First-principles data

zinc pyroarsenate (space group C2/m) was studied in r²SCAN, where its min. optical phonon freq. at Γ (imag. as negative) equals -76.24 cm^-1.

Within HSE06, Ag1 Nb8 (space group I4/mmm) (+1% biaxial strain in the (001) plane) is found to have a theoretical bandgap of 0.0 eV.

Within MVS, Ga2 Pd1 (space group Fm-3m) is found to have a DOS within ~0.2 eV of E_F of 0.345 states/eV per atom and a mean magnitude of the group velocity on the Fermi surface of 11.96 10⁵ m/s.

Within r²SCAN, TaMo4 (space group I4/mmm) is found to have a DOS within ~0.4 eV of E_F of 0.461 states/eV per atom.

Cd3 Ge1 N1 (space group Pm-3m) (on the lattice of Mg3GeN) was studied in r²SCAN, where its avg. NN distance r_NN equals 2.290 angstrom and its average distance from the Cd site to its 2 nearest neighbors equals 2.115 angstrom.

Within PBEsol, Br4 Ca1 Tl2 (space group C2/m) is found to have a θ_D from elastic constants of 121.9 K.

cuprostibite (dicopper antimonide) was studied in PBEsol, where its DOS within ~0.2 eV of E_F equals 0.289 states/eV per atom, its intraband plasma frequency ω_p (isotropic average) equals 6.569 eV, its in-plane Drude plasma frequency equals 6.848 eV, its Drude plasma frequency for light polarized along c equals 5.974 eV, its orientation-averaged ρλ product equals 11.11 10⁻¹⁶ Ω m² and its resistivity–mean free path product in the basal plane equals 10.63 10⁻¹⁶ Ω m².

Hg1 Se2 Te1 Zn2 (space group Cm) was studied in SCAN0, where its theoretical minimum direct band gap equals 0.983 eV.

Co3 Ge2 Mn3 Si1 Zr3 (space group Imm2) was studied in PBEsol (remark: doubtful: the gap is so narrow that the bands may be crossed or inverted), where its theoretical bandgap equals 0.1 eV.

1T-palladium ditelluride was studied in BEEF-vdW (remark: without LO-TO splitting), where its ω_max(Γ) equals 166 cm^-1.

Within r²SCAN, Cd2 O6 Sr1 W1 (space group C2/m) is found to have a formation enthalpy of -2.1 eV atom⁻¹.

Within r²SCAN, Al2 In1 N6 Sc2 Y1 (space group Cm) (+3% shear strain between [001] and [010]) is found to have an avg. NN distance r_NN of 2.134 angstrom, a shortest bond length from In to its first coordination sphere of 2.249 angstrom and a longest center-to-vertex distance in the In coordination polyhedron of 2.382 angstrom.

Within HSE06, In2 Mg1 S3 Se1 (space group P1) is found to have a theoretical bandgap of 2.7 eV.

BaMgAg2Al2 (space group P-3m1) was studied in HSE06, where its average volume per atom equals 24 Å³/atom.

Within HISS, Rh2 Sn1 Y1 (space group I4/mmm) (+1.5% shear strain between [110] and [001]) is found to have a DOS within ~0.2 eV of E_F of 0.231 states/eV per atom, a mean magnitude of the group velocity on the Fermi surface of 8.291 10⁵ m/s, an E_strain of 0.893 meV/atom and a tangential stress of 1.125 GPa.

Within r²SCAN+D3(BJ), Au1 Cl6 Zr1 (space group P-1) (-3% biaxial strain in the (010) plane) is found to have an average volume per atom of 24 Å³/atom.

strontia (space group P6_3mc) (on the lattice of BaO) was studied in HSE06, where its theoretical minimum direct band gap equals 3.475 eV. In the lab, unstrained SrO (phase not stated) shows a smallest direct gap of 5.79 eV (2 K, at X).

Cu1 Mg1 Sc1 Zn1 (space group F-43m) was studied in PBEsol, where its compression modulus equals 81 GPa.

Ni1 Ti1 Zr1 (space group I4mm) was studied in SevenNet-0 (machine-learned potential), where its average volume per atom equals 17 Å³/atom.

Within HSE06, Al3 B1 N1 P3 (space group Cm) (at 6 GPa) is found to have a min. optical phonon freq. at Γ (imag. as negative) of 104.2 cm^-1.

Within r²SCAN, ordered Cd0.25Hg0.75Te (space group I-42m) (at 1 GPa) is found to have a min. optical phonon freq. at Γ (imag. as negative) of 14.87 cm^-1.

Al3 Ga2 Ni1 Sc3 (space group P-62m) was studied in PBEsol, where its compression modulus equals 104 GPa.

Within PET-OMAD-S+D3(BJ) (machine-learned potential), YAlTe3 (space group P21/m) is found to have a formation enthalpy of -0.8 eV atom⁻¹.

Within r²SCAN, scandium niobate (space group P2/c) (on the lattice of AlNbO4) (remark: without LO-TO splitting) is found to have an ω_max(Γ) of 907 cm^-1.